Simulation summary

PtS2 on Mo0.75W0.25Te2 by HSE06 with r2SCAN's spin-orbit shift -> theoretical lower sheet's gap 1.33 eV, theoretical upper sheet's gap 2.62 eV
2D heterostructure In2Se3-tet/arsenene by HSE06 with r2SCAN's spin-orbit shift -> theoretical lower sheet's gap 2.12 eV, theoretical upper sheet's gap 1.50 eV
2D heterostructure MgBr₂/WS₂ by HSE06 with r2SCAN's spin-orbit shift -> theoretical lower sheet's gap 2.04 eV, theoretical upper sheet's gap 5.90 eV
PtSTe on PtSeTe by HSE06 with r2SCAN's spin-orbit shift -> theoretical lower sheet's gap 1.13 eV, theoretical upper sheet's gap 1.23 eV